Computed values

monoclinic ZrO2 (space group P21/c), F on O's site next to a vacancy of O, charge 0, spin 1/2, on the O site with 4 Zr at a mean 2.21 Å and the O site with 3 Zr at a mean 2.09 Å, about C1 symmetry, nucleus: Zr with 6 O at 2.04 to 2.31 Å, 3.33 Å from the atom with the most spin by DFT-HSE06 (remark: not checked against measurements) → ⁹¹Zr nuclear quadrupole coupling constant (NQCC) -23.2 MHz, asymmetry of the EFG tensor 0.86